Simulation summary

formula & space group & case & experiment & method & remark & theoretical band gap [eV] \\
\hline
monoclinic CH$_4$ & C2/c & - & - & GLLB-SC & - & 13.11 \\
ZB InP & - & -2.25% equibiaxial strain in (110) & unstrained InP (sphalerite, F-43m): band gap 1.35 eV (at Γ) & CAM-B3LYP & - & 3.83 \\
tetragonal Cd$_2$GeSiBi$_4$ & I-4 & - & - & HSE03+SOC & - & 0.00 \\
tetragonal Mg$_2$NbIn & P4/mmm & - & - & HSE06 hybrid DFT & - & 0.00 \\
orthorhombic LaPtSi & Fdd2 & - & LaPtSi (tI12, I41md): band gap 0 eV (a metal, no gap) & r2SCAN meta-GGA & - & 0.00 \\
rhombohedral InSbGeTe$_4$ & R3m & - & - & HSE06 hybrid DFT & - & 0.47 \\
Ca3MgPBiI2 & Pm & - & - & DFT (PBEsol) & - & 0.35 \\
orthorhombic Fe$_9$Sn$_2$Si & Immm & - & - & HSE12s & doubtful: it relaxed to a cell whose proportions differ from the given one's by over 8% & 0.00 \\
Ti2Pt & C2/m & - & - & r2SCAN meta-GGA & - & 0.00 \\
Ag2ZnSiS2TeSe & Cm & - & - & r²SCAN-L & - & 0.43 \\
wolframite-type InVO$_4$ & - & +1.5% equibiaxial strain in (100) & - & HSE06 hybrid DFT & - & 2.94 \\
orthorhombic Lu$_4$PdPt$_3$P$_4$ & Fmm2 & - & - & HSE06 hybrid DFT & - & 0.00 \\